Calculated properties

compound; system; theory; remark; result
the reaction Al(C2H5)Br* → Al(C2H5)* + Br* on Al-terminated D023-ZrAl3(110); -; rev-vdW-DF2; this method missed its lab check; activation barrier relative to the adsorbed reactant 0.07 eV
reaction Rh(hfac)(CO)2* → Rh(hfac)(CO)* + CO* on Rh(111) precovered with 4.5 C2H5 per nm²; 1.57 nm² cell, hfac: hexafluoroacetylacetonate; r2SCAN+rVV10//rev-vdW-DF2; "the same calculation in rev-vdW-DF2 missed its lab check on clean surfaces' barriers; the slab's lower magnetic state isn't used"; "activation barrier relative to the adsorbed reactant 0.06 eV; ETS relative to the gas-phase reactant -2.89 eV; difference in gas-referenced transition-state energy between the covered and clean surfaces (covered − clean) 0.93 eV"
surface reaction SiH₂I₂_ad → SiH₂I_ad + I_ad on Si-terminated WSi₂(112) (tetragonal phase) in the presence of 6.4 coadsorbed Br per nm²; periodic surface cell of 1.24 square nanometres; r2SCAN+rVV10//rev-vdW-DF2; "the same calculation in rev-vdW-DF2 missed its lab check on clean surfaces' barriers; the surface itself rearranges; the layer has a lower arrangement that the search missed; the layer rearranges into a higher form than its reference, and a lower one may exist"; activation barrier relative to the adsorbed reactant 2.03 eV
bond-breaking step HCOOH* → COOH* + H* on fluorine-precovered molybdenum (321), 10.8 F nm⁻²; periodic surface cell of 1.11 square nanometres; rev-vdW-DF2; this method missed its lab check on clean surfaces' barriers; "activation barrier relative to the adsorbed reactant 0.64 eV; difference in gas-referenced transition-state energy between the covered and clean surfaces (covered − clean) 1.46 eV"
reaction Ir(EtCp)(chd)* → Ir(chd)* + (EtCp)* on Ir(111) precovered with 5.6 NH per nm²; 1.61 nm² cell, chd: 1,3-cyclohexadiene; RPBE//rev-vdW-DF2; "the layer rearranges into a lower form than its reference; counts from the reactant's rearranged layer; the top may be too high, as its layer is in a higher form than the reactant's; the search may have missed a lower arrangement of the layer; the path may rise further; only an estimate, as no saddle converged; the reactant is unbound in this method, so this means little"; activation barrier relative to the adsorbed reactant 1.99 eV
the reaction Al(dmap)(CH3)* → Al(CH3)* + dmap* on Al-terminated Ni2Al3(10-11); dmap: 1-dimethylamino-2-propoxide; optB88-vdW//rev-vdW-DF2; "the same calculation in rev-vdW-DF2 missed its lab check; DFT didn't follow the whole path"; activation barrier relative to the adsorbed reactant 0.98 eV
reaction Ru(chd)(CO)3* → Ru(cyclo[CH2CHCHCHCHCH])(CO)3* + H* on Al-terminated RuAl(100) precovered with 1.2 chd per nm²; 1.61 nm² cell, chd: 1,3-cyclohexadiene; rev-vdW-DF2; this method missed its lab check on clean surfaces' barriers; activation barrier relative to the adsorbed reactant 1.24 eV
iodine loss from adsorbed SiI₂OCH(CH₃)₂ (SiI₂OCH(CH₃)₂* → SiIOCH(CH₃)₂* + I*) on the Si/Ti-terminated C54-TiSi₂(131) slab with bulk axes a < b < c; -; optB88-vdW//rev-vdW-DF2; the same calculation in rev-vdW-DF2 missed its lab check; activation barrier relative to the adsorbed reactant 0.00 eV
conversion of Ni(CH₃C(O)CHC(CH₂)O) to Ni plus CH₃C(O)CHC(CH₂)O (all adsorbed) on a NiAl(100) slab terminated by Al atoms; -; RPBE//rev-vdW-DF2; -; activation barrier relative to the adsorbed reactant 0.85 eV
Si₃H₈* → SiH₃SiH₂SiH₂* + H* on Co/Si-terminated CoSi(100) with 0.6 iPr-dad per nm²; 1.56 nm² cell, iPr-dad: 1,4-diisopropyl-1,4-diazabutadiene; rev-vdW-DF2; "this method missed its lab check on clean surfaces' barriers; an adsorbate has partly split; an adsorbed state may be short-lived; it may split as it lands"; activation barrier relative to the adsorbed reactant 0.37 eV
surface Al(CH₃)₂Cl splitting into Al(CH₃)Cl and CH₃, all adsorbed, on Al/Sc-terminated Al₃Sc(111) precovered with 8.6 CH₃ per nm²; periodic surface cell of 1.16 square nanometres; optB88-vdW//rev-vdW-DF2; the same calculation in rev-vdW-DF2 missed its lab check on clean surfaces' barriers; "activation barrier relative to the adsorbed reactant 2.29 eV; ETS relative to the gas-phase reactant 1.48 eV"
SiHCl₃* ⟶ SiCl₃* + H* on a 17.7 nm⁻² Pt-precovered, Si-terminated PtSi(011) surface (b < a < c); periodic surface cell of 1.58 square nanometres; rev-vdW-DF2; "this method missed its lab check on clean surfaces' barriers; an adsorbed state may be short-lived; it may split as it lands; the saddle is mainly another motion than the bond's breaking"; activation barrier relative to the adsorbed reactant 0.02 eV
CuI* → Cu* + I* step on aluminum-terminated θ-CuAl₂(001) carrying an extra 15.7 adsorbed Al per nm²; periodic surface cell of 1.46 square nanometres; optB88-vdW//rev-vdW-DF2; "the same calculation in rev-vdW-DF2 missed its lab check on clean surfaces' barriers; the surface itself rearranges; it may split as it lands"; activation barrier relative to the adsorbed reactant 0.01 eV
cleavage of iodine from surface-bound MoI₂, with MoI and I both staying adsorbed, on Mo₅Si₃(110) terminated by silicon; -; rev-vdW-DF2; "this method missed its lab check; the barrier may be too low, as DFT didn't follow the whole path"; activation barrier relative to the adsorbed reactant 1.50 eV
H elimination from adsorbed SiHF₃ to adsorbed SiF₃ on Si-terminated ZrSi₂(021) (lattice axes c < a < b); -; rev-vdW-DF2; this method missed its lab check; "activation barrier relative to the adsorbed reactant 0.20 eV; ETS relative to the gas-phase reactant -0.01 eV"
the reaction HCOOH* → CHOH* + O* on Ru(0001) precovered with 1.3 (Cp) per nm²; 1.59 nm² cell; r2SCAN+rVV10//rev-vdW-DF2; the same calculation in rev-vdW-DF2 missed its lab check on clean surfaces' barriers; activation barrier relative to the adsorbed reactant 0.82 eV
the reaction CH3N(CH3)CH2C(CH3)O* → CH3N(CH3)CHC(CH3)O* + H* on Al/Cu-terminated η2-CuAl(001) (axes b < c < a); -; RPBE//rev-vdW-DF2; a much lower path may exist; "activation barrier relative to the adsorbed reactant 1.21 eV; ETS relative to the gas-phase reactant -0.11 eV"
MoSi₂(110) surface step SiClI(a) → SiI(a) + Cl(a) (tetragonal phase, Mo/Si-terminated); -; r2SCAN+rVV10//rev-vdW-DF2; the same calculation in rev-vdW-DF2 missed its lab check; activation barrier relative to the adsorbed reactant 0.40 eV
reaction Si2H6* → 2 SiH3* on Si-terminated IrSi(011) (axes b < a < c) precovered with 7.6 Si per nm²; periodic surface cell of 1.57 square nanometres; RPBE//rev-vdW-DF2; the reactant is unbound in this method, so this means little; activation barrier relative to the adsorbed reactant 0.74 eV
the reaction SiFCH3* → SiCH3* + F* on Ni/Si-terminated NiSi(010) (axes b < a < c); -; rev-vdW-DF2; this method missed its lab check; activation barrier relative to the adsorbed reactant 0.22 eV
CH₂CH* → CH₂C* + H* on Si/Ti-terminated Ti₅Si₃(0001); -; r2SCAN+rVV10//rev-vdW-DF2; "the same calculation in rev-vdW-DF2 missed its lab check; run without spin, with rev-vdW-DF2's change with spin added; the program warned about an electronic state"; activation barrier relative to the adsorbed reactant 0.83 eV
surface reaction SiHCl₃_ad → SiCl₃_ad + H_ad on Si-terminated TaSi₂(10-12) in the presence of 7.9 coadsorbed Cl per nm²; periodic surface cell of 1.53 square nanometres; optB88-vdW//rev-vdW-DF2; "the same calculation in rev-vdW-DF2 missed its lab check on clean surfaces' barriers; the surface itself rearranges; the layer rearranges into a lower form than its reference; counts from the reactant's rearranged layer; the top may be too high, as its layer is in a higher form than the reactant's; may include a further rebuilding of the surface"; activation barrier relative to the adsorbed reactant 1.51 eV
loss of one H atom from adsorbed CHCHCHCHC to the Pt(111) surface, leaving CCHCHCHC* and H*; -; rev-vdW-DF2; this method missed its lab check; activation barrier relative to the adsorbed reactant 0.60 eV
reaction AlH3(N(CH3)3)* → AlH2(N(CH3)3)* + H* on Al-terminated Al3Ta(110) precovered with 3.6 N(CH3)2 per nm²; periodic surface cell of 1.4 square nanometres; RPBE//rev-vdW-DF2; "an adsorbed state may be short-lived; the layer rearranges into a higher form than its reference, and a lower one may exist; only an estimate, as no saddle converged; the reactant is unbound in this method, so this means little"; activation barrier relative to the adsorbed reactant 0.56 eV